Simulation summary

| Crystal | Space group | Theory | Result |
|---|---|---|---|
| monoclinic Cr2ScBi3O12 | C2/c | r2SCAN | C11 154 GPa; C12 55.3 GPa; C13 54.0 GPa; C22 97.1 GPa; C23 43.5 GPa; C33 116 GPa |
| monoclinic Bi4Te2O16I2Cl2 | Cc | r2SCAN + spin-orbit coupling | valence-band spin splitting 1 meV; CB spin splitting 130 meV |
| tetragonal In7Pt2Zr | I4/mmm | r2SCAN | In 5p orbital occupancy per atom 2.0; In 5p-band center vs. E_F (occupied states) -3.84 eV |
| Cs2HgPdCl6 | I4/mmm | GW (G0W0@r2SCAN) | theoretical direct gap E_g^dir 2.19 eV; Z_VBM 0.69; quasi-particle pole strength at the conduction band bottom 0.73; theoretical band-gap energy (incl. SOC) 2.05 eV; theoretical E_g^dir (with SOC) 2.18 eV |
| orthorhombic MnGdRbO3 | Cmcm | HSE06 | theoretical direct gap E_g^dir 3.09 eV |
| monoclinic Pa8LiS17 | C2/m | r2SCAN | mean Li Bader volume 3.2 Å³; mean Pa Bader volume 19.1 Å³; mean S Bader volume 25.1 Å³ |
| hexagonal Mn6ScGe6 | P6/mmm | r2SCAN | formation energy per atom -0.3 eV per atom |
| monoclinic Na2Ni(SO4)2·4H2O | P21/c | r2SCAN+U | C46 -3.6 GPa |